| Crystal | Symmetry | Method | Shortest Bi nearest-neighbour distance [Å] | Distance from Bi to its farthest first-shell neighbor [Å] |
|---|---|---|---|---|
| Na₄Cd₄P₂BiSb | Pm | GGA-PBEsol | 2.955 | 3.037 |
| bismuth triselenide (Bi₂Se₃) | C2/m | HSE06+D3 | 2.703 | 3.062 |